Computed values

r²SCAN molecular dynamics predicts that the recoil ejection of O from the surface of bare tetragonal SrTiO3(001), SrO-ended (kick along the outward normal to the O atom, which has 1 O-Ti and 4 O-Sr bonds to the surface and is outermost, 1.21 nm² cell at 0 K, one trajectory after a recoil of 10.05 eV) (remark: the fragment may still share charge with the slab where its flight was stopped) has a F_restoring on O at t = 45.57 fs of 0.85 eV/Å and a F_restoring on O at t = 53.79 fs of 0.64 eV/Å.